With LDA, we obtain for a (0001) film of Fe (about 10 Å thick, with Ru for the outermost Fe) a DOS near E_F (about ±0.2 eV) of 1.174 states/eV per atom, a spin polarization P close to the Fermi level of -2.04 % and a highest spin moment of any atom of 0.439 μ_B.
With PBE0, we obtain for a 2D form of beta-Cl₂Mg in P3̄m1 (layer number N = 1) an electron affinity χ of 1.52 eV.
Calculations on a neutral vacant nitrogen site in CHf₂N in R3̄m (pure-element reservoirs, 28-atom supercell) with PET-OMat-S (machine-learned potential) yield a formation energy E_f of 3.45 eV.
With r2SCAN, we obtain for zirconium at the yttrium position in elpasolite F₆NaRb₂Y in Fm3̄m (1 out of 4) a total magnetization of the cell of 0.999 μ_B and a highest spin moment of any atom of 0.755 μ_B.